Task: estimate the SevenNet-0 (machine-learned potential) result for Ta2WO8 (space group Cm) (remark: doubtful).
Answer: lowest zone-center optical phonon frequency (negative if imaginary) -27.37 cm⁻¹

Task: estimate the DFT (PBEsol) result for MnP-type vanadium monosulfide.
Answer: lowest zone-center optical phonon frequency (negative if imaginary) 131.2 cm⁻¹

Q: What does DFT-LDA give for Cs2SN2 (space group R-3m)?
A: The lowest zone-center optical phonon frequency (negative if imaginary) is 69.68 cm⁻¹.

Task: estimate the DFT-LDA result for iron(II) sulfide (space group P4/nmm) (+1% uniaxial deformation along [100]).
Answer: lowest zone-center optical phonon frequency (negative if imaginary) 260.3 cm⁻¹

Q: What does MACE-MPA-0 (machine-learned potential) give for YNi4Al (space group Cmmm)?
A: The lowest zone-center optical phonon frequency (negative if imaginary) is 101.4 cm⁻¹.

Q: What does DFT (PBEsol) give for AgAcPH (space group P4/nmm) (applied [100]–[001] shear of +3.6%)?
A: The lowest zone-center optical phonon frequency (negative if imaginary) is 73.68 cm⁻¹.

Task: estimate the PET-OMat-S (machine-learned potential) result for Sn2SiGe3 (space group P3m1).
Answer: lowest zone-center optical phonon frequency (negative if imaginary) 39.07 cm⁻¹

Q: What does DFT (PBEsol) give for Sr2HfPtO6 (space group C2/m) (+1.5% biaxial strain in the (001) plane)?
A: The lowest zone-center optical phonon frequency (negative if imaginary) is 49.63 cm⁻¹, the orientationally averaged electronic relative permittivity εr,∞ is 5.648 and the isotropically averaged refractive index n(λ → ∞) is 2.377.

Task: estimate the DFT (PBEsol) result for calcium magnesium silicide (space group F-43m).
Answer: lowest zone-center optical phonon frequency (negative if imaginary) 229.4 cm⁻¹ and birefringence n∥ − n⊥ relative to the optic axis 0.000

Q: What does N12 give for InGa5As3Sb3 (space group P3m1) (+2.4% equibiaxial strain in (0001), other strain components zero)?
A: The lowest zone-center optical phonon frequency (negative if imaginary) is 33.54 cm⁻¹.

Task: estimate the DFT (PBEsol) result for MoMnAl (space group I4mm).
Answer: lowest zone-center optical phonon frequency (negative if imaginary) 242.0 cm⁻¹

Task: estimate the GFN1-xTB (tight binding) result for Pt8Ag (space group I4/mmm).
Answer: lowest zone-center optical phonon frequency (negative if imaginary) 75.34 cm⁻¹

Task: estimate the DFT (PBEsol) result for BaCaSn2Te4 (space group P2/m).
Answer: lowest zone-center optical phonon frequency (negative if imaginary) 38.55 cm⁻¹

Q: What does hybrid DFT (HSE06) give for Pb4MgS5 (space group R-3m) (on the lattice of Pb4CdS5)?
A: The lowest zone-center optical phonon frequency (negative if imaginary) is 29.43 cm⁻¹.

Q: What does DFT (PBEsol) give for ordered Zn0.75Cd0.25S (space group Amm2)?
A: The lowest zone-center optical phonon frequency (negative if imaginary) is 25.58 cm⁻¹.

Task: estimate the hybrid DFT (HSE06) result for WFe5 (space group P-62m).
Answer: lowest zone-center optical phonon frequency (negative if imaginary) 150.3 cm⁻¹

Q: What does DFT (PBEsol) give for Li2TlAsI6 (space group R-3) (+1% uniaxial deformation along [0001])?
A: The lowest zone-center optical phonon frequency (negative if imaginary) is 32.57 cm⁻¹, the orientationally averaged electronic relative permittivity εr,∞ is 6.094 and the isotropically averaged refractive index n(λ → ∞) is 2.469.

Q: What does PET-OMat-S (machine-learned potential) give for La5Ag (space group P4/mmm) ((110) in-plane biaxial strain of +2%)?
A: The lowest zone-center optical phonon frequency (negative if imaginary) is 38.77 cm⁻¹.

Task: estimate the DFT (r2SCAN) result for AgZn2 (space group P-3m1).
Answer: lowest zone-center optical phonon frequency (negative if imaginary) 73.29 cm⁻¹

Task: estimate the DFT (r2SCAN) result for wurtzite boron phosphide (+1.6% uniaxial deformation along [11-20]).
Answer: lowest zone-center optical phonon frequency (negative if imaginary) 223.2 cm⁻¹

Task: estimate the DFT (PBEsol) result for AlB3N4 (space group P-4m2).
Answer: lowest zone-center optical phonon frequency (negative if imaginary) 278.2 cm⁻¹

Task: estimate the PET-MAD-S 1.6 (machine-learned potential) result for HgZn4STe4 (space group R3m).
Answer: lowest zone-center optical phonon frequency (negative if imaginary) 21.83 cm⁻¹

Task: estimate the PET-OMat-S (machine-learned potential) result for Nb2SiP (space group P4mm).
Answer: lowest zone-center optical phonon frequency (negative if imaginary) 119.8 cm⁻¹

Task: estimate the DFT (PBEsol) result for MoNi2 (space group Fd-3m).
Answer: lowest zone-center optical phonon frequency (negative if imaginary) 110.1 cm⁻¹, total EPC strength λ 0.314 and electron MFP at room temperature 2.727 nm